crystal, symmetry, case, theory, result
monoclinic Sr8Mn2FeN8, C2/m, "(110) facet, Sr-terminated, with N beneath", DFT-r2SCAN, outward shift δz of outer Sr atoms with respect to mid-slab -0.09 Å
orthorhombic NaAuO2 (sodium aurate), Cmcm, "(110) facet, Na-terminated, with 2 O beneath", DFT-r2SCAN, outward shift δz of outer Na atoms with respect to mid-slab -0.24 Å
C14H6K2O18Tb2, P-1, "(01-1) surface, ending in H (out of HO) over half a plane of H, K, O, O (out of HO) and H", r2SCAN+rVV10, outward shift δz of outer H atoms with respect to mid-slab -0.47 Å
orthorhombic SiS2, Ibam, "(100) surface, ending in S over Si", r2SCAN+rVV10, outward shift δz of outer S atoms with respect to mid-slab 0.06 Å
tetragonal LuZrSb, I4/mmm, "(110) facet, terminated by half a plane of Zr, with LuSb beneath", DFT-r2SCAN, outward shift δz of outer Zr atoms with respect to mid-slab -0.21 Å
hexagonal YbRhSn, P-62m, "(10-10) facet, Yb-terminated, with Rh beneath", DFT-r2SCAN, outward shift δz of outer Yb atoms with respect to mid-slab -0.12 Å
thortveitite-type indium germanate, C2/m, "(111) facet, O-terminated, with InO beneath", DFT-r2SCAN, outward shift δz of outer O atoms with respect to mid-slab -0.16 Å
orthorhombic GeO2 (germanium dioxide), Pna2_1, "(010) facet, O-terminated, with Ge, O and O beneath", DFT-r2SCAN, outward shift δz of outer O atoms with respect to mid-slab 0.49 Å
orthorhombic Y2Co3Al9, Cmcm, "(110) facet, Al-terminated, with YCo2Al5 beneath", DFT-r2SCAN, outward shift δz of outer Al atoms with respect to mid-slab -0.04 Å
cubic CuTe2 (copper ditelluride), Pa-3, "(210) facet, terminated by half a plane of Cu, with 2 Te beneath", DFT-r2SCAN, outward shift δz of outer Cu atoms with respect to mid-slab -2.04 Å
rhombohedral Sc2RuZn3, R-3m, "(10-11) facet, terminated by half a plane of Zn, with Sc beneath", DFT-r2SCAN, outward shift δz of outer Zn atoms with respect to mid-slab -0.04 Å
orthorhombic Rb2S5 (rubidium pentasulfide), P2_12_12_1, "(011) facet, terminated by Rb (out of Rb2S2), with half a plane of S, RbS2 (out of Rb2S2) and S beneath", r2SCAN+rVV10, outward shift δz of outer Rb atoms with respect to mid-slab -0.23 Å